First-principles data

Q: What does GGA-PBEsol give for Lu₂RhCoC₂ (Pmmm) (biaxially strained by -1.5% in the (100) plane)?
A: The distance from lutetium to the furthest atom in its first coordination sphere is 2.422 Å and the strain perpendicular to the (100) plane is 0.567 %.

Task: estimate the r²SCAN result for LaYLu₂O₆ (Pm) (remark: doubtful: the result may have an error that comes from the set-up or the analysis).
Answer: distance from lutetium to the furthest atom in its first coordination sphere 2.549 Å

Task: estimate the GGA-PBE result for lanthanum lutetium oxide (Pnma).
Answer: distance from lutetium to the furthest atom in its first coordination sphere 2.234 Å

Q: What does GGA-PBEsol give for LuYNi₂In (Amm2) (biaxially strained by +3% in the (100) plane)?
A: The distance from lutetium to the furthest atom in its first coordination sphere is 2.836 Å and the strain perpendicular to the (100) plane is -2.955 %.

Task: estimate the GGA-PBEsol result for LuYO₃ (P3m1) (biaxially strained by -1% in the (0001) plane) (remark: doubtful).
Answer: distance from lutetium to the furthest atom in its first coordination sphere 2.213 Å

Q: What does PBE+D3(BJ) give for LuLaTe₆ (Amm2)?
A: The distance from lutetium to the furthest atom in its first coordination sphere is 3.258 Å.

Task: estimate the r²SCAN result for LuScSi₂O₇ (C2) (under 4 GPa pressure).
Answer: distance from lutetium to the furthest atom in its first coordination sphere 2.317 Å and volume change -2.404 %